DFT results

Crystal, Space group, Functional, Computed absorption onset energy minus bandgap [eV], Direct absorption onset at α = 10 μm⁻¹ [eV], Direct absorption coefficient at 589 nm [per μm], "Ideal solar cell efficiency η (thickness L = 0.5 μm, direct absorption) [%]"
AgBi6O20As4, "P-1, #2", r2SCAN shifted to the HSE06 gap, 0.16, 5.19, 3.1, 19.3